Computed values

[DFT-r2SCAN] tetragonal Fe20Lu2Ta5V3 [I-4m2]: largest atomic moment = 2.56 μB, magnetisation = 1.18 T, size of the spin polarisation at Fermi level = 14 %
[PBEsol+DMFT at 600 K with a fixed double counting, paramagnetic] monoclinic KN12Ni2SrTi8 [C2/m], double counting: fixed, bands: pbesol, kelvin: 600: paramagnet's gap by DMFT = 0.0 eV, mass enhancement by DMFT = 3.89, electronic heat capacity coefficient γ by DMFT, per formula unit = 132.4 mJ/(mol K²), paramagnet's largest lasting local moment along one axis by DMFT = 0.67 μB, largest instantaneous local moment along one axis by DMFT = 1.36 μB
[DFT-HSE06] CuCo2O4 [I41/amd]: computed band gap = 2.75 eV; vs lab value: CuCo2O4 (spinel, Fd-3m): optical gap = 1.38 eV (powder, direct transition, 32 nm crystallites, diffuse reflectance)
[r2SCAN+rVV10] Au2SnS4 [P-1], no spin: energy of formation = -0.16 eV/atom
[r2SCAN+rVV10] hexagonal AlSb3Sn3 [P63/mmc]: density = 6.06 g/cm³, energy above competing phases = 280 meV/atom, cohesive energy = 3.01 eV/atom, states at Fermi level = 0.49 per eV per atom
[DFT-r2SCAN] monoclinic AgGeSn2Ta2TiZn [C2]: volume = 18.5 Å³/atom
[DFT-r2SCAN] Cs2Mg3H8 [C2/m] (remark: the crystal is unstable): energy to give off H2 = 0.35 eV per molecule
[r2SCAN+rVV10] monoclinic O5RuTa [C2]: energy of formation = -2.08 eV/atom